Computed values

Within transition-state theory on r2SCAN+rVV10, one triplet O2 molecule in a-GeSe2 (at the bottleneck of one simulation cell, centered 2.46 Å from the nearest atom of the unperturbed glass, shortest guest–host contact O···Se 2.88 Å) (remark: not checked against measurements; a learned potential made the glass; the search can miss sites where the gas takes an electron or reacts; the top is approximate, as no saddle converged; uncertain by an order of magnitude or more; a real film may be far more permeable) is found to have a decimal logarithm of the permeability P (mol m⁻¹ s⁻¹ Pa⁻¹) of that simulation cell in the dilute-gas limit at 25 °C of -21.2, a decimal logarithm of the permeability P (mol m⁻¹ s⁻¹ Pa⁻¹) of that simulation cell in the dilute-gas limit at 200 °C of -18.8 and a decimal logarithm of the permeability P (mol m⁻¹ s⁻¹ Pa⁻¹) of that simulation cell in the dilute-gas limit at 400 °C of -17.6.